DFT (PBE) gives HfZrGe2O8 (I-4) a unit-cell edge length a of 4.901 Å, a unit cell dimension c of 10.64 Å, a density ρ of 7.054 g/cc, an average nearest-neighbor distance of 1.853 Å, a shortest Hf nearest-neighbour distance of 2.134 Å and a longest Hf–neighbour distance in the first coordination sphere of 2.276 Å.
DFT (PBE) gives lime (CaO) an incompressibility of 106 GPa. In the lab, it shows a bulk modulus of 112 GPa (298 K, isothermal).
rVV10 gives SnGeTe2 (Pmn21) a computed direct band gap of 0.380 eV.
DFT-LDA predicts that Sc4C2Ge (R3m) has an atomic volume of 18 Å³ per atom.